At the r2SCAN level, orthorhombic Mn7As2P2 (space group Amm2) shows a ΔHf of -0.4 eV per atom.

At the LDA level, a neutral Se vacancy (next to 1 Mg and 3 Zn) in Mg2Zn4S3Se3 (space group Cm) (48-atom cell, from the pure elements) (remark: doubtful: it includes the strain energy of another functional's geometry) shows an E_f of 3.9 eV.

At the PBEsol level, a (010)-oriented slab of Hg3ZnS4 (mercury zinc sulfide) (about 8 Å thick, orientation given in the ordered crystal's axes, with tellurium in place of the outermost sulfur) shows an electron affinity of 4.1 eV.

According to r2SCAN, a neutral Sn monovacancy (V_Sn) in monoclinic Pb3SnS4 (lead tin sulfide) (space group P2_1/m) (32-site supercell) has a calculated max. energy gap near EF of 0.358 eV and a calculated ε(lowest unoccupied) − ε(highest occupied) of 0.358 eV.